First-principles data

Rh$_{3}$Sn$_{4}$ [R-3m] | r2SCAN | mean density of states in a window of roughly ±0.2 eV centred on E$_{F}$ 0.412 states/eV per atom
Al$_{4}$Si [I4/m] | LDA | mean density of states in a window of roughly ±0.2 eV centred on E$_{F}$ 0.394 states/eV per atom
Nb$_{6}$Mo$_{5}$Mn(001) surface [Immm], film thickness 20.2 Å | PBEsol | mean density of states in a window of roughly ±0.2 eV centred on E$_{F}$ 0.733 states/eV per atom
La$_{3}$N$_{2}$S [P-3m1] | r2SCAN+SOC | mean density of states in a window of roughly ±0.2 eV centred on E$_{F}$ 0.238 states/eV per atom
Nb$_{2}$RuAl$_{3}$, slab cut parallel to the (10-10) plane, thickness: approx. 13 Å, indexing: ordered cell | HISS+SOC | mean density of states in a window of roughly ±0.2 eV centred on E$_{F}$ 0.451 states/eV per atom
Hf$_{2}$Nb$_{2}$CN$_{2}$ [Imm2] | PBEsol | mean density of states in a window of roughly ±0.2 eV centred on E$_{F}$ 0.391 states/eV per atom | polycrystalline shear modulus in the Voigt-Reuss-Hill approximation 143.9 GPa | E$_{Hill}$ 362.9 GPa | Poisson's ratio (Voigt–Reuss–Hill average) 0.261 | aggregate compressional wave velocity V$_{P}$ 6.371 km s⁻¹ | transverse sound velocity v$_{t}$ of the polycrystalline aggregate 3.623 km s⁻¹
SrZn$_{2}$Al$_{5}$(010) surface [Immm], film thickness 14.6 Å | r2SCAN+D4 | mean density of states in a window of roughly ±0.2 eV centred on E$_{F}$ 0.348 states/eV per atom
MgNi$_{2}$Si$_{2}$ [I4/mmm] | r2SCAN | mean density of states in a window of roughly ±0.2 eV centred on E$_{F}$ 0.485 states/eV per atom
D019 WIr3 [P63/mmc], (10-11) surface, 16.1 Å film | LDA | mean density of states in a window of roughly ±0.2 eV centred on E$_{F}$ 0.740 states/eV per atom
AuSnSb(001) surface [P2$_{1}$3], film thickness 10.0 Å | r2SCAN+SOC | mean density of states in a window of roughly ±0.2 eV centred on E$_{F}$ 0.306 states/eV per atom
RhSn$_{2}$(101) surface [I4/mcm], film thickness 4.2 Å | rev-vdW-DF2 | mean density of states in a window of roughly ±0.2 eV centred on E$_{F}$ 0.658 states/eV per atom
Rh$_{8}$Al(110) surface [I4/mmm], film thickness 5.7 Å | PBEsol | mean density of states in a window of roughly ±0.2 eV centred on E$_{F}$ 1.480 states/eV per atom
MnRhNiAl [F-43m] | vdW-DF-cx | mean density of states in a window of roughly ±0.2 eV centred on E$_{F}$ 0.598 states/eV per atom | average Fermi velocity 3.876 10⁵ m/s | DOS spin polarization near E$_{F}$ -23.95 % | largest atomic spin magnetic moment 3.507 μ_B
MgPtIn, slab cut parallel to the (100) plane, approximately 14 Å thick, with Sn on the outermost In sites | r2SCAN | mean density of states in a window of roughly ±0.2 eV centred on E$_{F}$ 0.371 states/eV per atom
Zr$_{2}$NiCu(010) surface [P2$_{1}$/m], film thickness 6.2 Å | BLYP | mean density of states in a window of roughly ±0.2 eV centred on E$_{F}$ 1.073 states/eV per atom
MgSc$_{2}$Hf(10-10) surface [R-3m], film thickness 9.2 Å | r2SCAN | mean density of states in a window of roughly ±0.2 eV centred on E$_{F}$ 1.250 states/eV per atom
YSc$_{2}$S$_{3}$(10-10) surface [P-3m1], film thickness 6.4 Å | PBEsol | mean density of states in a window of roughly ±0.2 eV centred on E$_{F}$ 0.847 states/eV per atom
V$_{4}$Au$_{2}$CN(10-10) surface [P-3m1], film thickness 5.0 Å | PBEsol+SOC | mean density of states in a window of roughly ±0.2 eV centred on E$_{F}$ 0.862 states/eV per atom | largest atomic spin magnetic moment 1.542 μ_B | maximum on-site orbital magnetic moment (absolute value) 0.025 μ_B
V$_{2}$NiCu(110) surface [P4/mmm], film thickness 7.0 Å | r2SCAN+rVV10 | mean density of states in a window of roughly ±0.2 eV centred on E$_{F}$ 1.116 states/eV per atom
Mg$_{2}$YNi [Cmcm] | LDA | mean density of states in a window of roughly ±0.2 eV centred on E$_{F}$ 0.634 states/eV per atom
SrPdZnGe2 [I-4m2], (100) surface, 8.5 Å film | LDA (remark: doubtful) | mean density of states in a window of roughly ±0.2 eV centred on E$_{F}$ 0.460 states/eV per atom
Cu$_{8}$In(110) surface [I4/mmm], film thickness 11.0 Å | rev-vdW-DF2 | mean density of states in a window of roughly ±0.2 eV centred on E$_{F}$ 0.327 states/eV per atom
Ti$_{2}$ZnO(001) surface [Cmcm], film thickness 8.2 Å | r2SCAN | mean density of states in a window of roughly ±0.2 eV centred on E$_{F}$ 0.630 states/eV per atom
Hf6PdGa2 [P-62m] | r2SCAN+SOC | mean density of states in a window of roughly ±0.2 eV centred on E$_{F}$ 0.790 states/eV per atom
delta-Al$_{3}$Ni$_{2}$(11-20) surface, film thickness 6.0 Å | r2SCAN (remark: doubtful) | mean density of states in a window of roughly ±0.2 eV centred on E$_{F}$ 0.476 states/eV per atom
ZrNiGe(11-20) surface [P6$_{3}$mc], film thickness 8.1 Å | r2SCAN | mean density of states in a window of roughly ±0.2 eV centred on E$_{F}$ 0.506 states/eV per atom
NpAsS(100) surface [P4/nmm], film thickness 7.6 Å | SOGGA | mean density of states in a window of roughly ±0.2 eV centred on E$_{F}$ 2.008 states/eV per atom | DOS spin polarization near E$_{F}$ 86.45 % | largest atomic spin magnetic moment 3.784 μ_B
Fe$_{2}$Pt, slab cut parallel to the (001) plane, approximately 11 Å thick, with Ni on the outermost Fe sites | HSE06 | mean density of states in a window of roughly ±0.2 eV centred on E$_{F}$ 0.335 states/eV per atom | DOS spin polarization near E$_{F}$ -32.83 % | largest atomic spin magnetic moment 3.431 μ_B
Ta$_{4}$Rh$_{5}$(100) surface [I4/mmm], film thickness 4.2 Å | r2SCAN | mean density of states in a window of roughly ±0.2 eV centred on E$_{F}$ 0.745 states/eV per atom
LaFeGe3 [I4mm] | r2SCAN (remark: doubtful: the cells may be in different spin or electronic states, so their differences needn't come from the stated change) | mean density of states in a window of roughly ±0.2 eV centred on E$_{F}$ 0.470 states/eV per atom
Ir$_{2}$CoGe$_{4}$(110) surface [C2/m], film thickness 9.8 Å | BEEF-vdW | mean density of states in a window of roughly ±0.2 eV centred on E$_{F}$ 0.604 states/eV per atom
Ti$_{2}$TaMn(110) surface [P4/mmm], film thickness 12.6 Å | rev-vdW-DF2 | mean density of states in a window of roughly ±0.2 eV centred on E$_{F}$ 1.018 states/eV per atom